First-principles data

## nickel monoaluminide [Pm$\bar{3}$m], random substitution of aluminum by tin, 6.1 per 100 lattice sites, or 12% of the Al sites, atoms at rest, averaged over directions
LDA + Kubo-Greenwood on PBEsol geometries results
electrical resistivity in the T → 0 limit: 4.5 micro-ohm cm
residual resistivity per unit defect concentration: 0.73 μΩ cm per % of sites

## ordered Ga$_{0.875}$Al$_{0.125}$As [F$\bar{4}$3m], C at the Ga position, an ordered alloy, on the 4a site with 4 As neighbours at a mean 2.46 Å
HSE06 results
remark: spin-orbit coupling matters here, and is left out; a charge may not be stable; this method missed its lab check
(+/0) defect level above the top of the valence band: 1.16 eV
(+/0) defect level below the bottom of the conduction band: 0.32 eV
(0/−) defect level above the top of the valence band: 1.35 eV
(0/−) defect level below the bottom of the conduction band: 0.14 eV

## clean β-Si$_3$N$_4$(0001) surface, surface Si atom (bonded to 3 N, and to C of the adsorbate; 0.2 Å below the adsorbate-free surface's top heavy atom) beside intact adsorbed RuCp2, coverage 0.67 per nm²
r²SCAN ΔSCF on r²SCAN+rVV10 geometries results
remark: its lab check passed, but had no case like this; the surface is metastable, as it has a lower form; partly dissociated, with a bond stretched by over 18%
Si 2p3/2 relative binding energy (substrate line set to zero): -0.77 eV
Si 2p3/2 initial-state shift vs. the substrate line: -0.62 eV
final-state relaxation term in BE(Si 2p3/2) − BE(substrate Si 2p3/2): -0.15 eV

## TiTaN2 [I41/amd], added Ge atom, an ordered alloy, having taken the site of one N, which it pushed off
r²SCAN results
Bader charge on Ge: -0.59 e
local magnetic moment on Ge: 0 μB
relaxation volume: 26.4 Å3
closest Ge-N contact: 1.82 Å

## initially bare 4H-SiC(11$\bar{2}$0) slab + 14.9 O nm⁻², removal of one surface atom as Si(g), 1.07 nm² cell
RPBE//r²SCAN+rVV10 results
remark: not checked against measurements; a lower structure may exist; a rebuilt layer, which a real surface needn't reach; an upper bound
lowest removal energy found among the sites, with any ligands supplied by the surface: 6.18 eV

## InGaZnO4 [P2/m], Rh on Ga's site, Ga and Zn ordered in rows, charge 0, spin 1, about Cs symmetry, nucleus: O with 1 Ga at 1.87 Å, 2 Zn at 1.97 to 2.25 Å and 1 Rh at 2.05 Å, 2.05 Å from the atom with the most spin, mean of 2 alike
HSE06 results
smallest-magnitude principal value of the ¹⁷O hyperfine tensor: -16.9 MHz
intermediate-magnitude principal value of the ¹⁷O hyperfine tensor: -27.4 MHz
largest-magnitude principal value of the ¹⁷O hyperfine tensor: -41.1 MHz
A$_{iso}$^core(¹⁷O): 8.69 MHz

## tungsten disilicide [I4/mmm], freestanding (110) thin film (t = 1.14 nm), 5 atomic layers, with 5.6 H atoms/nm² adsorbed in an ordered layer on the top face, 300 K, current along [1-1-1]
PBEsol + non-self-consistent spin-orbit coupling on rescaled r²SCAN geometries results
remark: not checked against measurements
Sharvin conductance per unit width: 6.02 G₀/nm
ballistic conductance per unit area: 0.411 ×10¹⁵ S/m²
ballistic conductance per unit area normalised by its bulk value: 2.51
conductivity relative to bulk at the same constant relaxation time: 1.30
ballistic conductance normalized to the clean-film value in the same crystallographic direction: 1.02

## monoclinic zirconia, complex formed by Sr at the Zr position and Ta at the Zr position, charge 0, spin 1/2, about C1 symmetry, nucleus: Zr with 7 O at 2.03 to 2.47 Å, 2.04 Å from the atom with the most spin
PBEsol on HSE06 geometries results
remark: this charge is never the stable one; the isotropic part lacks core polarization
axial hyperfine parameter b of ⁹¹Zr (defined by A∥ = a + 2b): 0.59 MHz

## 2-atom Co cluster on α-cristobalite SiO$_2$(101) at 4.9 Cl nm⁻², lowest form found, unreacted with the surface
r²SCAN+rVV10 results
remark: this method missed its lab check; rests on an intact structure that is metastable against reacting with the surface; the flat form may be barely stable, or a saddle
E$_b$/n relative to isolated gas-phase atoms (positive = bound): 1.42 eV

## In-Ga-Zn oxide (amorphous, 1:3:2 metal atomic ratio), Ga atom (bonded to 4 O; 2.94 Å from the defect) at interstitial H (charge +1; as a hydroxyl; nearest metals Zn at 2.3 Å, In at 2.6 Å, Ga at 2.8 Å, Zn at 2.9 Å and Ga at 2.9 Å)
HSE06 on r²SCAN geometries results
remark: such values missed their lab check; a learned potential made the glass; includes a lasting rearrangement of the glass; the sign means little, as η is near 1
⁷¹Ga NMR quadrupolar coupling parameter C_Q: 11.7 MHz

## interstitial O near the interface of Al2O3 on cation-terminated In0.5Ga0.5As(001), 0.8 Å into the In0.5Ga0.5As from interface 2, the lower cation-terminated (001) face of In0.5Ga0.5As against Al2O3, bonded to 1 As + 1 In at charge 0, bonded to 1 Ga + 2 In at charge -2
HSE06 results
remark: one site in one model
net magnetic moment (spin only) in charge state -2: 0.00 μB
d$_{min}$ of the O atom (bond to Ga, q = -2): 1.878 Å
IAO-based partial atomic charge on O at total charge -2: -0.87 e

## In-Ga-Zn oxide (amorphous, 1:3:6 metal atomic ratio), O atom (bonded to 1 Ga and 2 Zn; 3.94 Å from the defect) at an O vacancy holding one H (charge +1; as H on metal; the missing O was bonded to 1 Ga and 2 Zn; nearest metals Zn at 1.8 Å, Ga at 1.8 Å, Ga at 2.8 Å, Zn at 2.9 Å and Zn at 3.4 Å)
LAK on r²SCAN geometries results
remark: such values missed their lab check; a learned potential made the glass; the sign means little, as η is near 1
oxygen-17 quadrupolar coupling C_Q: -3.91 MHz

## isolated Ta adatom on Cu(100) under 1.5% biaxial compressive strain
r²SCAN+rVV10 results
remark: functionals disagree on its spin
nearest Cu neighbor distance in the transition-state geometry of the most favorable hop: 2.34 Å
height h at the TS of the most favorable hop, above the top atom of the clean surface: 1.72 Å
Bader charge at the saddle point of the lowest-barrier hop: 0.62 e
absolute Hirshfeld spin moment of the adatom at the saddle point of the easiest hop: 1.84 μB

## unmodified RuAl (110) surface, ordered monolayer of the carboxylic acid C13H23F3O2 (R-COOH → RCOO* + ½ H2, R = 12,12,12-trifluorododecyl), 3.19 molecules per nm², 2 per cell
rev-vdW-DF2 results
remark: r2SCAN+rVV10's magnetism here may be an artefact
number of gauche torsions along the tails, N$_g$: 0 per cell
average number of molecule–surface bonds: 2 per molecule
adsorbate–substrate bond distance r(O–Al): 1.89 Å
average O(molecule)–Ru(surface) bond distance: 2.14 Å

## aminated (001) surface of monoclinic HfO$_2$ with 3.8 bridging NH$_2$ and 3.8 bridging OH groups per nm², O atom (bonded to 2 O) of intact adsorbed O3, coverage 0.95 per nm²
PBEsol ΔSCF on r²SCAN+rVV10 geometries results
remark: not checked against measurements; the surface is metastable, as it has a lower form; at best metastable, as a reacted form is lower; a bond of the surface opens; less sure, as electrons probably drifted into a level that the hole pulls down
core-level O 1s binding-energy shift relative to O bonded to 2 O in gaseous O$_3$: -8.50 eV

## tin at the coincidence-lattice interface between the (001) faces of W and TiN, substituting on the most open W site, one solute atom per 0.80 nm², matched at 8:9 surface cells, rotated by 45°, TiN strained by -0.2% and -0.2%
r²SCAN results
remark: not checked against measurements; an idealized interface, with no sites tried inside the TiN
energy of the segregated solute minus that of the solute on a substitutional site in bulk W: -0.49 eV

## gallium phosphide [F$\bar{4}$3m], Si substituting for Ga at an undissociated screw dislocation, Burgers vector 1/2⟨110⟩, line along ⟨110⟩, core structure: glide set, reconstructed with a double period, one defect per 15.4 Å of line
r²SCAN results
remark: not checked against measurements
core-site defect level (+1/0) above bulk E$_v$: 0.80 eV
core-site defect level (0/-1) above bulk E$_v$: 1.05 eV

## boron phosphide [F$\bar{4}$3m], indium on the boron sublattice at the P-core 30° Shockley partial dislocation, Burgers vector 1/6⟨112⟩, line along ⟨110⟩, glide plane (111), core structure: glide set, with its core atoms paired along the line, one defect per 12.8 Å of line
HSE06 on r²SCAN geometries results
remark: the same calculation in r2SCAN missed its lab check in Si
E$_b$ to the dislocation (q = 0, E$_b$ > 0 attractive): 1.46 eV

## clean In$_{0.5}$Ga$_{0.5}$As(110) slab, surface As atom (bonded to Ga and In, and to O of the adsorbate; 1.1 Å above the adsorbate-free surface's top heavy atom) beside intact adsorbed O2, coverage 0.69 per nm²
r²SCAN+rVV10 results
remark: the alloy is an ordered stand-in; a bond of the surface opens
As-Ga bond distance: 2.48 Å
As-In bond distance: 2.68 Å
distance from surface As to the bonded O atom of the adsorbate: 1.86 Å

## ordered Mg$_{0.5}$Zn$_{0.5}$Se [P$\bar{4}$m2], Nb at the Mg position, an ordered alloy
r²SCAN+rVV10 with HSE06 band edges results
remark: such peaks were too low in GaN
emission maximum assuming radiative electron capture by a center of charge +2: 1.71 eV

## interstitial O near the interface of HfO2/SiO2 on Si(001), 0.8 Å into the Si from interface 1, the upper (001) face of Si against SiO2, bonded to 2 Si at charge 0, bonded to 2 Si at charge -2
HISS results
remark: one site in one model; the defect moves or rebonds away from this site; not converged with the cell's size; its depth differs with its charge; the same calculation in HSE06 missed its lab check
defect level (0/-2) above E$_V$ of silicon: 1.25 eV

## α-alumina, complex formed by Zn at the Al position and Cu at an interstitial site, charge 0, atom: Cu with 6 O at 2.00 to 2.14 Å and 2 Al at 2.17 to 2.31 Å, part of the defect
r²SCAN results
Cu Bader charge q (ground state): 0.54 e

## h-boron nitride, antisite N on the B sublattice, net spin 0 μB at charge 0 and 1 μB at charge -1
HSE06 results
remark: the same atoms are lower as another defect
(0/−) defect level above the top of the valence band: 5.22 eV
(0/−) defect level below the bottom of the conduction band: 0.33 eV

## gas-phase dissociative electron attachment e⁻ + SePhCl → SePh + Cl⁻
B2GP-PLYP-D3(BJ)//ωB97X-D3(BJ) results
remark: not checked against measurements
thermodynamic threshold energy at 0 K: -1.03 eV